Calculated properties

DFT-r2SCAN run on Zr₃HfCN₃ (Amm2), on the lattice of Zr3NbCN3 finished: room-temperature resistivity = 14.1 uOhm cm
DFT-r2SCAN run on Hf₂Zr₂CN₃ (Pmm2) finished: room-temperature resistivity = 16.0 uOhm cm
DFT-PBEsol run on TaW2Mo2 (I4/mmm) finished: room-temperature resistivity = 4.6 uOhm cm
DFT-r2SCAN run on TaIrSi₂ (Pmc2₁) finished: room-temperature resistivity = 88.7 uOhm cm
DFT-PBEsol run on PdSiTe (F4̄3m), on the lattice of PdGeTe finished: room-temperature resistivity = 47.1 uOhm cm
DFT-PBEsol run on NiCu₂Al₃ (Cmmm) finished: room-temperature resistivity = 7.0 uOhm cm
DFT-PBEsol run on Y₃AuAl₃Ge₂ (P6̄2m) finished: room-temperature resistivity = 78.4 uOhm cm
DFT-PBEsol run on AlB (R3m) finished: room-temperature resistivity = 7.3 uOhm cm
DFT-PBEsol run on Ru₂Cu (R32) finished: room-temperature resistivity = 85.4 uOhm cm
DFT-PBEsol run on AgCuAl₂ (R3m) finished: room-temperature resistivity = 10.1 uOhm cm
DFT-r2SCAN run on ScHf3N4 (Cmmm) finished: room-temperature resistivity = 14.8 uOhm cm
DFT-r2SCAN run on ZrMoSi (Fmmm) finished: room-temperature resistivity = 53.9 uOhm cm
DFT-PBEsol run on RuNi₂Cu (P6̄m2), -2.25% uniaxial strain along [1-100], other dimensions held finished: room-temperature resistivity = 8.3 uOhm cm
DFT-r2SCAN run on TaWMoC3 (R3) finished: room-temperature resistivity = 22.5 uOhm cm
DFT-PBEsol run on RhIr₂Al₄ (R3̄m), on the lattice of RhCo2Al4 finished: room-temperature resistivity = 10.1 uOhm cm
DFT-r2SCAN run on YCu4Ga2 (I4/mmm) finished: room-temperature resistivity = 17.4 uOhm cm
DFT-r2SCAN run on NiSn2 (Fm-3m) finished: room-temperature resistivity = 8.3 uOhm cm
DFT-PBEsol run on BaCaCu (P4/nmm), on the lattice of BaCaZn finished: room-temperature resistivity = 48.3 uOhm cm
DFT-PBEsol run on V₂Pd₂C (R3̄m) finished: room-temperature resistivity = 21.4 uOhm cm
DFT-r2SCAN run on Hf₄GaGeC₂ (P6̄m2) finished: room-temperature resistivity = 24.2 uOhm cm
DFT-r2SCAN run on Nb₃B₄ (Immm) finished: room-temperature resistivity = 9.8 uOhm cm; vs experiment: resistivity = 34 μΩ cm (298 K)
DFT-PBEsol run on ZrNbTiN3 (P-3m1) (remark: doubtful) finished: room-temperature resistivity = 76.5 uOhm cm
DFT-r2SCAN run on Ba₂Zn₂SiSn (P6̄m2) (remark: doubtful) finished: room-temperature resistivity = 59.8 uOhm cm
DFT-PBEsol run on indium (I4/mmm), +0.8% uniaxial strain along [110] finished: room-temperature resistivity = 7.5 uOhm cm; vs experiment: unstrained In (body-centred tetragonal, I4/mmm): resistivity = 8.37 μΩ cm (293 K)
DFT-r2SCAN run on Hf₂VAu (P4/mmm), on the lattice of Ti2VAu finished: room-temperature resistivity = 22.8 uOhm cm
DFT-r2SCAN run on CaAu₂GaAl (I4̄m2), on the lattice of CaZn2GaAl finished: room-temperature resistivity = 16.2 uOhm cm
DFT-PBEsol run on ScNi₂B₂ (C2/c) finished: room-temperature resistivity = 83.1 uOhm cm
DFT-PBEsol run on MgZrCu (P4/nmm), on the lattice of MgZrAg finished: room-temperature resistivity = 21.1 uOhm cm
DFT-PBEsol run on RuCu₂ (Immm) finished: room-temperature resistivity = 11.7 uOhm cm
DFT-r2SCAN run on HfZrSi2 (Amm2) finished: room-temperature resistivity = 13.0 uOhm cm
DFT-PBEsol run on LiAg₂Si (Fm3̄m) finished: room-temperature resistivity = 7.4 uOhm cm
DFT-PBEsol run on bcc tantalum, -1.5% biaxial strain in the (111) plane, other dimensions held finished: room-temperature resistivity = 11.3 uOhm cm; vs experiment: unstrained Ta (bcc, Im-3m): resistivity = 12.4 μΩ cm (291 K)